Simulation summary

Formula, Space group, Method, Result
Sc2NiGa, Fm-3m, r2SCAN, D(E_F) 0.57 per eV per atom
Sc6Au5Ga, Cmmm, r2SCAN, intraband plasma frequency 3.31 eV; RMS Fermi velocity 3.88 ×10⁵ m/s; figure of merit ρ_0λ 18.9 ×10⁻¹⁶ Ω m²; minimum plasma energy ħω_p 2.94 eV; ħω_p (max) 3.61 eV; resistivity scaling figure of merit ρλ for the best axis 16.8 ×10⁻¹⁶ Ω m²
BaGa2Te4, P4/nbm, r2SCAN+rVV10, incompressibility 26 GPa
LaInO3, Imma, r2SCAN, first-order pressure coefficient of the electronic gap 52.2 meV/GPa; calculated slope of E_g versus the natural logarithm of volume -7.75 eV; calculated volume deformation potential of the minimum direct band gap -6.24 eV; modulus of hydrostatic compression 148 GPa
PdAu8In2, C2/m, r2SCAN, average volume of palladium atoms by Bader partitioning 15.8 Å^3; average volume of gold atoms by Bader partitioning 18.9 Å^3; average volume of indium atoms by Bader partitioning 15.7 Å^3
C9H7FeO4, P-1, HSE06, calculated band gap E_g 3.16 eV
Nb4CuSi, P4/mcc, r2SCAN, ε_2 at 0.5 eV excluding the intraband (Drude) term 80; ε_2 at 0.75 eV excluding the intraband (Drude) term 54; ε_2 at 1 eV excluding the intraband (Drude) term 46; ε_2 at 1.25 eV excluding the intraband (Drude) term 36; ε_2 at 1.5 eV excluding the intraband (Drude) term 32; ε_2 at 2 eV excluding the intraband (Drude) term 32
C12H8B2Br2O2, P21/c, r2SCAN+rVV10, elastic constant C11 32.1 GPa; elastic constant C12 6.6 GPa; elastic constant C13 13.7 GPa; elastic constant C22 17.2 GPa; elastic constant C23 10.6 GPa; elastic constant C33 23.1 GPa
V6GaAl5, Immm, r2SCAN, average volume of vanadium atoms by Bader partitioning 13.4 Å^3; average volume of gallium atoms by Bader partitioning 19.1 Å^3; average volume of aluminum atoms by Bader partitioning 14.8 Å^3
CaPd2SbH, Cmcm, r2SCAN, CIE L* 64; colour parameter a* 1; color parameter b* -1; CIELAB chroma C* 2
CaAgSn3, Cm, r2SCAN, spectral width of the hyperbolic regime 1.12 eV; avg. Im ε_inter for λ from 800 to 2500 nm 26
C3H10N2O3, P2_1/c, r2SCAN+rVV10, 2p-projected electron count per C site in the occupied bands 2.5; centre of gravity of the occupied C 2p states with respect to the top of the valence band -5.12 eV; 1s-projected electron count per H site in the occupied bands 0.5; centre of gravity of the occupied H 1s states with respect to the top of the valence band -5.98 eV; 2p-projected electron count per O site in the occupied bands 4.9; centre of gravity of the occupied O 2p states with respect to the top of the valence band -2.78 eV